Calculations on intact adsorbed 1,3-dimethylimidazol-2-ylidene on O-precovered Ru(0001) (0.25 ML, hcp sites, 2×2) (0.99 nm⁻² coverage) with r²SCAN on r²SCAN+rVV10 geometries (remark: a bond of the surface opens) yield a work function after adsorption of 3.59 eV.
With r²SCAN on r²SCAN+rVV10 geometries, we obtain for reacted AlMe2(OiPr) (split into C4H10AlO (on Mo and O) and CH3 (on Mo)) on Mo(110), with half a layer of O in threefold hollows (2×1) (coverage 0.89 per nm²) (remark: other products may be lower) a work function after adsorption of 4.04 eV.
Calculations on intact adsorbed AlMeCl2 on bare Ir(111) (coverage 0.98 per nm²) with r²SCAN on r²SCAN+rVV10 geometries yield a work function after adsorption of 5.56 eV.